Relaxed structures from a DFT study of interstitial Zn at the Al core of the 90° Shockley partial in AlAs (F-43m)

They can include metastable forms and reference structures, such as a clean host or a free molecule. Learned potentials proposed many of the starting structures, and made any amorphous part.

The defect in the dipole's cell (Al288As288Zn, charge +3, net moment 1 μB), relaxed in r2SCAN:
577
Lattice="19.6482 -19.728 0.0167 22.0094 19.728 -0.0284 0 0 16.0645" pbc="T T T"
Al 22.718 -16.016 0.018
As 15.681 -13.56 0.011
As 22.628 -13.558 0.01
Al 18.005 -12.735 0.011
Al 24.909 -12.69 0.007
As 10.99 -10.274 0.022
As 17.979 -10.27 0.005
Al 20.301 -9.452 0.004
As 27.23 -7.003 0
Al 8.603 -6.157 0.017
Al 29.538 -6.214 0.021
As 8.504 -3.689 0.018
As 29.604 -3.749 0.016
Al 3.802 -2.869 0.013
Al 1.085 0.419 0.018
Al 7.802 0.455 0.039
As 35.475 2.83 0.009
As 21.209 2.879 -0.01
As 14.476 3.109 -0.002
Al 23.542 3.718 -0.01
Al 37.799 3.706 -0.014
Al 16.776 3.819 0
As 30.653 6.113 0.038
As 16.783 6.242 0.005
As 23.643 6.174 -0.003
Al 12.167 7.008 -0.01
Al 19.085 7.03 -0.002
Al 25.974 6.987 0.004
Al 32.991 6.962 0.004
As 12.158 9.436 -0.007
As 19.079 9.472 0.005
As 26.002 9.45 0
Al 14.464 10.23 0.03
Al 21.381 10.293 -0.004
Al 28.328 10.267 0.012
As 21.327 12.749 -0.008
As 28.294 12.736 -0.005
Al 16.723 13.488 -0.003
Al 23.633 13.567 -0.011
As 23.507 16.025 -0.023
Al 18.884 16.831 -0.022
As 3.427 -0.421 0.082
Al 14.226 0.71 0.147
Al 30.638 3.63 0.098
As 14.431 12.67 0.075
Al 31.921 -3.019 0.23
As 32.476 -0.612 0.743
Al 11.392 0.577 1.583
As 34.777 -0.617 1.749
As 12.253 -3.611 1.871
As 28.848 -0.475 1.939
Al 24.381 0.428 1.93
As 10.987 2.957 1.948
As 16.978 -16.844 2.015
Al 19.287 -16.013 2.022
As 19.173 -13.556 2.017
As 26.062 -13.516 1.997
Al 14.479 -12.769 2.02
Al 21.481 -12.733 2.018
As 14.478 -10.285 2.014
As 21.452 -10.275 2.011
As 28.339 -10.272 1.998
Al 16.814 -9.456 2.015
Al 30.652 -9.512 2.012
Al 9.827 -9.421 2.035
Al 23.756 -9.445 2.012
As 30.644 -7.084 2.015
As 16.859 -6.982 2.015
As 23.789 -6.99 2.006
As 9.836 -6.923 2.023
Al 19.199 -6.167 2.009
Al 26.099 -6.186 2.005
Al 12.187 -6.109 1.956
As 5.024 -3.676 2.027
As 19.335 -3.701 2.01
As 26.196 -3.725 1.996
Al 35.149 -3.048 2.018
Al 21.679 -2.863 1.998
Al 28.503 -2.934 2.014
Al 14.684 -2.849 1.968
As 15.208 -0.416 2.046
As 22.026 -0.412 1.979
Al 17.531 0.432 2.001
Al 39.319 0.433 1.973
As 4.22 2.871 2.003
As 17.788 2.882 2.009
As 24.701 2.876 1.989
Al 34.199 3.582 2.02
Al 20.101 3.716 2.005
Al 27.068 3.68 2.001
Al 6.466 3.774 1.984
Al 13.273 3.826 1.993
As 27.145 6.148 2.008
As 34.151 6.079 2.003
As 13.303 6.247 2.01
As 20.191 6.171 2.007
Al 8.704 7.025 1.967
Al 15.621 7.007 2.015
Al 22.503 7.005 2.007
As 15.617 9.442 2.033
As 29.514 9.441 2.022
As 22.528 9.465 2.007
Al 17.917 10.263 2.015
Al 24.845 10.288 2.008
As 17.87 12.712 2.016
As 24.81 12.753 2.001
Al 20.16 13.551 2.002
Al 27.128 13.583 2.006
As 20.037 16.008 1.988
Al 22.322 16.849 1.985
As 21.992 19.304 1.994
Al 32.935 -6.303 2.124
Al 7.341 -2.81 2.06
Al 4.619 0.428 2.066
Al 29.49 6.954 2.05
As 7.015 -0.353 2.19
As 31.767 2.78 2.153
As 32.89 -3.87 2.266
Al 31.079 0.411 2.476
As 11.845 -0.453 3.745
Al 11.167 -2.84 3.938
As 38.113 -0.424 3.919
Al 27.703 0.415 3.896
Al 35.735 0.417 3.886
As 20.444 -16.851 4.027
Al 22.738 -16.019 4.035
As 15.679 -13.568 4.023
As 22.63 -13.566 4.025
Al 18.004 -12.741 4.023
Al 24.921 -12.733 4.023
As 10.992 -10.283 4.035
As 17.981 -10.277 4.019
As 24.885 -10.287 4.018
Al 20.302 -9.457 4.019
Al 27.186 -9.491 4.012
Al 13.318 -9.422 4.015
As 27.186 -7.055 4.014
As 20.345 -6.995 4.013
As 13.341 -6.926 3.995
Al 29.5 -6.337 4.023
Al 22.662 -6.164 4.013
Al 15.698 -6.135 4.015
Al 8.676 -6.039 4.035
As 29.49 -3.919 4.006
As 36.283 -3.771 4.048
As 15.8 -3.655 4.016
As 22.788 -3.705 4.005
As 8.698 -3.511 4.038
Al 3.789 -2.876 4.028
Al 18.193 -2.863 4.011
Al 25.109 -2.882 4.002
As 3.458 -0.421 4.039
As 18.556 -0.414 4.042
As 25.4 -0.426 3.973
Al 1.125 0.425 4.008
Al 14.11 0.449 4.037
Al 20.918 0.426 4.007
As 28.216 2.837 4.031
As 14.347 2.894 3.979
As 21.216 2.876 4.011
As 35.453 2.858 4.008
As 7.563 3.013 4.003
Al 16.656 3.716 4.005
Al 23.551 3.712 4.002
Al 37.795 3.699 3.988
Al 9.842 3.82 3.985
As 9.862 6.249 3.966
As 16.734 6.163 4.019
As 23.655 6.174 4.01
Al 12.158 7.04 4.011
Al 19.043 6.986 4.012
Al 25.985 6.999 4.013
Al 32.992 6.951 4.018
As 19.061 9.437 4.017
As 12.153 9.466 4.018
As 26.024 9.471 4.012
Al 14.47 10.22 4.048
Al 21.364 10.274 4.014
Al 28.354 10.308 4.022
As 21.318 12.732 4.009
As 28.356 12.799 4.008
Al 16.725 13.503 4.033
Al 23.623 13.558 4.006
As 23.498 16.017 3.994
Al 18.88 16.852 3.986
Al 30.625 3.624 4.15
As 30.65 6.106 4.082
As 14.45 12.649 4.091
Al 31.701 -3.044 4.268
Al 8.033 0.618 4.277
As 31.186 -0.626 4.802
Al 10.363 0.635 5.371
As 28.875 -0.622 5.776
As 34.804 -0.482 5.925
Al 39.296 0.421 5.936
As 10.986 2.949 5.939
As 16.959 -16.852 6.026
Al 19.277 -16.023 6.033
As 19.166 -13.564 6.034
As 26.066 -13.519 6.043
Al 14.514 -12.73 6.032
Al 21.476 -12.742 6.034
As 14.493 -10.257 6.02
As 21.445 -10.284 6.029
As 28.342 -10.271 6.022
Al 23.749 -9.458 6.024
Al 30.649 -9.493 6.045
Al 9.828 -9.422 6.043
Al 16.826 -9.444 6.024
As 16.867 -6.976 6.014
As 23.775 -7.006 6.023
As 9.839 -6.923 6.038
Al 19.205 -6.166 6.019
Al 26.086 -6.22 6.026
Al 12.186 -6.099 6.022
As 26.159 -3.768 6.02
As 5.008 -3.704 6.026
As 19.339 -3.704 6.011
As 12.248 -3.601 6.024
Al 28.467 -3.042 6.003
Al 21.681 -2.867 6.014
Al 35.125 -2.945 6.037
Al 7.316 -2.826 6.034
As 22.022 -0.418 6.013
Al 24.352 0.439 5.997
As 4.223 2.877 6.032
As 17.75 2.87 6.017
As 24.684 2.885 6.016
Al 20.078 3.704 6.013
Al 27.039 3.703 6.016
Al 6.482 3.768 6.035
Al 13.257 3.771 5.968
As 13.298 6.204 6.003
As 20.178 6.161 6.02
As 27.135 6.165 6.027
As 34.198 6.158 6.026
Al 8.712 7.02 5.99
Al 15.606 6.991 6.026
Al 22.495 6.993 6.016
As 22.522 9.453 6.02
As 29.51 9.458 6.036
Al 17.917 10.245 6.026
Al 24.84 10.275 6.019
As 17.879 12.692 6.028
As 24.802 12.739 6.012
Al 20.161 13.554 6.015
Al 27.12 13.564 6.012
As 20.038 16.016 5.997
Al 22.325 16.856 6
As 22.002 19.314 5.974
As 30.642 -7.06 6.052
Al 32.944 -6.295 6.11
Al 14.66 -2.837 6.05
As 6.791 -0.414 6.129
As 15.013 -0.379 6.139
Al 4.496 0.422 6.08
Al 17.415 0.428 6.051
Al 34.276 3.694 6.051
Al 29.478 6.977 6.065
As 15.614 9.429 6.052
As 32.907 -3.858 6.196
As 31.945 2.832 6.172
Al 32.593 0.454 6.488
As 10.342 -0.402 7.696
Al 10.854 -2.828 7.946
As 25.559 -0.421 7.943
Al 27.945 0.419 7.91
Al 35.959 0.397 7.885
Al 9.875 3.794 7.94
As 20.436 -16.852 8.043
Al 22.729 -16.017 8.048
As 15.681 -13.559 8.043
As 22.634 -13.559 8.043
Al 18.005 -12.734 8.042
Al 24.918 -12.695 8.036
As 17.978 -10.269 8.037
As 24.899 -10.251 8.035
Al 20.3 -9.452 8.036
Al 27.21 -9.461 8.034
Al 13.324 -9.444 8.033
As 13.367 -6.964 8.011
As 20.341 -6.988 8.031
As 27.232 -7.009 8.037
Al 15.717 -6.165 8.028
Al 22.662 -6.162 8.03
Al 8.614 -6.138 8.048
As 36.276 -3.796 8.024
As 8.528 -3.668 8.048
As 15.849 -3.699 8.02
As 22.794 -3.698 8.024
As 29.604 -3.75 8.049
Al 3.808 -2.871 8.043
Al 18.217 -2.88 8.024
Al 25.119 -2.867 8.019
As 18.572 -0.432 8.015
As 38.262 -0.436 7.974
Al 1.091 0.42 8.042
Al 20.904 0.427 8.008
As 35.475 2.831 8.041
As 7.638 2.89 8.019
As 21.202 2.875 8.022
As 28.248 2.858 8.002
As 14.365 3.03 8.016
Al 23.537 3.717 8.021
Al 37.799 3.707 8.018
Al 16.693 3.757 8.025
As 9.864 6.222 7.992
As 16.748 6.193 8.035
As 23.641 6.173 8.029
Al 12.165 7.006 8.01
Al 19.056 7.002 8.029
Al 25.973 6.988 8.036
Al 32.99 6.963 8.036
As 12.159 9.434 8.023
As 19.067 9.451 8.037
As 26.004 9.453 8.032
Al 21.371 10.281 8.028
Al 28.331 10.274 8.044
As 21.323 12.74 8.024
As 28.303 12.745 8.027
Al 16.723 13.486 8.029
Al 23.63 13.563 8.021
As 23.511 16.023 8.009
Al 18.882 16.829 8.009
As 10.99 -10.273 8.055
Al 29.538 -6.215 8.054
As 3.434 -0.422 8.096
Al 7.982 0.435 8.076
Al 30.639 3.631 8.13
As 30.654 6.113 8.07
Al 14.463 10.228 8.06
As 14.431 12.669 8.106
Al 14.086 0.636 8.183
Al 31.92 -3.019 8.262
As 32.475 -0.612 8.776
Al 11.539 0.625 9.546
As 34.776 -0.618 9.781
As 12.251 -3.601 9.902
As 16.977 -16.844 10.045
Al 19.287 -16.012 10.049
As 19.173 -13.556 10.047
As 26.069 -13.521 10.031
Al 21.48 -12.733 10.046
As 14.477 -10.284 10.046
As 21.451 -10.275 10.042
As 28.345 -10.29 10.04
Al 16.813 -9.456 10.047
Al 30.652 -9.516 10.042
Al 23.755 -9.446 10.043
As 30.643 -7.087 10.048
As 16.858 -6.982 10.047
As 23.789 -6.991 10.038
Al 19.198 -6.169 10.041
Al 26.099 -6.187 10.038
Al 12.187 -6.098 9.99
As 19.335 -3.703 10.04
As 26.197 -3.726 10.029
Al 35.148 -3.048 10.049
Al 14.684 -2.859 10.006
Al 21.679 -2.864 10.028
Al 28.503 -2.934 10.047
As 28.849 -0.476 9.971
As 22.031 -0.414 10.002
Al 17.52 0.429 10.029
Al 24.385 0.428 9.957
Al 39.315 0.432 9.999
As 4.23 2.872 10.037
As 17.766 2.877 10.031
As 24.703 2.877 10.018
As 10.99 2.963 9.954
Al 20.085 3.713 10.03
Al 27.07 3.681 10.031
Al 6.479 3.769 9.995
Al 13.258 3.835 10.03
As 27.146 6.149 10.039
As 34.151 6.079 10.035
As 20.182 6.167 10.037
As 13.304 6.251 10.037
Al 8.718 7.001 10.008
Al 15.62 7.005 10.045
Al 22.497 7.002 10.037
As 22.525 9.462 10.038
Al 17.916 10.26 10.046
Al 24.843 10.287 10.039
As 17.869 12.709 10.047
As 24.81 12.752 10.032
Al 20.159 13.548 10.033
Al 27.129 13.583 10.036
As 20.036 16.006 10.018
Al 22.321 16.848 10.014
As 21.986 19.302 10.013
Al 14.479 -12.769 10.052
Al 9.827 -9.416 10.067
As 9.837 -6.917 10.056
As 5.028 -3.677 10.059
Al 7.349 -2.817 10.085
As 15.192 -0.427 10.07
Al 4.618 0.427 10.073
Al 34.199 3.582 10.052
Al 29.49 6.956 10.081
As 15.617 9.44 10.063
As 29.515 9.444 10.053
Al 32.934 -6.305 10.155
As 7.014 -0.361 10.171
As 31.767 2.78 10.186
As 32.889 -3.871 10.298
Al 31.079 0.411 10.509
As 11.83 -0.425 11.784
Al 27.704 0.416 11.927
Al 35.735 0.416 11.918
Al 24.916 -12.731 12.048
As 24.884 -10.286 12.048
Al 20.301 -9.457 12.05
Al 27.187 -9.495 12.044
Al 13.318 -9.419 12.047
As 27.187 -7.058 12.047
As 20.345 -6.995 12.045
As 13.341 -6.922 12.027
Al 22.661 -6.164 12.044
As 29.49 -3.921 12.038
As 22.788 -3.704 12.036
Al 18.197 -2.864 12.043
Al 25.108 -2.88 12.033
Al 11.17 -2.825 11.967
As 3.436 -0.425 12.04
As 25.401 -0.425 12.003
As 38.114 -0.425 11.95
Al 1.11 0.424 12.026
Al 20.932 0.428 12.029
As 14.349 2.894 12.009
As 21.219 2.878 12.031
As 35.453 2.858 12.04
As 7.555 3.021 12.049
Al 16.662 3.717 12.038
Al 23.553 3.714 12.028
Al 37.794 3.698 12.018
Al 9.85 3.763 11.97
As 9.877 6.2 12.021
As 16.735 6.164 12.05
As 23.656 6.176 12.038
Al 12.163 7.035 12.039
Al 19.046 6.987 12.045
Al 25.986 6.999 12.043
As 19.061 9.437 12.049
As 12.15 9.461 12.05
As 26.025 9.472 12.043
Al 21.364 10.273 12.046
As 21.317 12.731 12.04
As 28.356 12.801 12.04
Al 23.622 13.555 12.037
As 23.494 16.014 12.025
Al 18.879 16.851 12.016
As 20.439 -16.851 12.056
Al 22.731 -16.016 12.06
As 15.679 -13.568 12.055
As 22.626 -13.565 12.055
Al 18.003 -12.741 12.054
As 10.993 -10.282 12.067
As 17.98 -10.278 12.051
Al 29.5 -6.338 12.055
Al 15.7 -6.138 12.051
Al 8.677 -6.036 12.068
As 36.282 -3.772 12.079
As 15.805 -3.658 12.053
As 8.699 -3.503 12.073
Al 3.783 -2.879 12.055
As 18.576 -0.416 12.057
Al 14.119 0.442 12.073
As 28.217 2.838 12.062
As 30.65 6.107 12.113
Al 32.993 6.952 12.05
Al 14.469 10.217 12.077
Al 28.355 10.309 12.053
As 14.448 12.647 12.122
Al 16.723 13.502 12.063
Al 30.626 3.624 12.181
Al 31.701 -3.045 12.301
Al 7.875 0.614 12.274
As 31.186 -0.626 12.835
Al 10.206 0.576 13.304
As 28.875 -0.621 13.809
As 16.869 -6.978 14.048
As 19.341 -3.703 14.043
Al 28.466 -3.041 14.035
Al 21.684 -2.865 14.045
As 34.806 -0.482 13.958
As 22.025 -0.416 14.043
Al 24.353 0.441 14.027
Al 39.297 0.42 13.968
As 11.028 2.935 14.019
As 17.775 2.884 14.045
As 24.683 2.887 14.045
Al 20.097 3.711 14.039
Al 27.039 3.703 14.047
Al 13.337 3.809 14.017
As 13.307 6.23 14.039
Al 8.708 7.01 14.024
Al 22.503 6.996 14.047
As 24.799 12.736 14.044
Al 20.163 13.557 14.046
Al 27.115 13.557 14.043
As 20.037 16.018 14.028
Al 22.323 16.857 14.031
As 22.004 19.316 14.006
As 16.957 -16.854 14.057
Al 19.274 -16.024 14.063
As 19.164 -13.565 14.065
As 26.057 -13.51 14.074
Al 14.514 -12.731 14.063
Al 21.473 -12.742 14.064
As 14.494 -10.258 14.051
As 21.443 -10.284 14.06
As 28.342 -10.28 14.052
Al 23.747 -9.456 14.054
Al 30.648 -9.496 14.078
Al 9.83 -9.421 14.074
Al 16.827 -9.446 14.057
As 30.642 -7.063 14.085
As 23.774 -7.004 14.054
As 9.84 -6.921 14.071
Al 32.944 -6.297 14.142
Al 19.207 -6.165 14.051
Al 26.085 -6.216 14.055
Al 12.189 -6.095 14.055
As 26.157 -3.765 14.05
As 4.994 -3.712 14.058
As 12.254 -3.587 14.054
Al 35.125 -2.945 14.069
Al 7.299 -2.841 14.063
Al 14.677 -2.827 14.087
As 6.699 -0.432 14.139
As 15.09 -0.371 14.149
Al 4.424 0.418 14.097
Al 17.469 0.439 14.067
As 4.205 2.878 14.061
Al 34.277 3.693 14.083
Al 6.456 3.783 14.074
As 20.188 6.168 14.051
As 27.136 6.166 14.058
As 34.198 6.158 14.057
Al 15.624 7.004 14.06
Al 29.478 6.977 14.097
As 15.617 9.439 14.084
As 22.524 9.455 14.051
As 29.511 9.458 14.068
Al 17.921 10.252 14.058
Al 24.842 10.274 14.051
As 17.88 12.697 14.059
As 32.908 -3.859 14.228
As 31.945 2.832 14.205
Al 32.594 0.454 14.52
Zn 12.017 0.936 15.211
As 10.083 -0.499 15.759
Al 27.942 0.42 15.942
Al 35.962 0.397 15.919
As 13.37 -6.966 16.041
Al 10.843 -2.896 15.984
As 25.556 -0.419 15.978
As 38.267 -0.434 16.009
Al 20.914 0.43 16.042
As 7.616 2.909 16.05
As 28.245 2.859 16.034
Al 9.86 3.794 16.027
As 9.863 6.219 16.025
As 20.428 -16.854 16.075
As 24.896 -10.247 16.066
Al 27.206 -9.454 16.059
Al 13.326 -9.446 16.064
As 20.342 -6.988 16.064
Al 15.72 -6.164 16.06
Al 22.662 -6.161 16.063
As 36.277 -3.795 16.057
As 15.856 -3.696 16.055
As 22.793 -3.696 16.057
Al 18.224 -2.875 16.056
Al 25.119 -2.865 16.052
As 18.586 -0.428 16.051
